- Sr₂CoTaO₆ (space group P6₃/mmc): r2SCAN net moment 0.00 μB per atom
- Hg₅Cd₁₁P₃₂ (space group P1): HSE06 theoretical band gap with spin-orbit coupling 2.04 eV
- MgBeSi₂As₄ (space group I4̄), Ge on the As site (Ge_As): r2SCAN, against HSE06's band edges defect's deepest level, from the nearer band edge 0.82 eV, defect's acceptor level, above the valence-band top 0.97 eV, defect's classical barrier to capture 0.27 eV, peak energy of the acceptor's emission 0.54 eV
- ThAgZn (space group P63/mmc), neutral Zn vacancy, Zn-rich: r2SCAN defect formation energy 1.27 eV
- KTl7U2O10 (space group P1): r2SCAN bulk modulus 37 GPa
- AgCd11Zn4Te15F (space group Cm), (11-1) surface: r2SCAN surface energy 0.23 J/m²
- Cs₃Co₂NbN₄ (space group P1̄): r2SCAN bulk modulus 40 GPa
- La12Sn3TcO24 (space group R-3): r2SCAN shear modulus 36 GPa, Young's modulus 99 GPa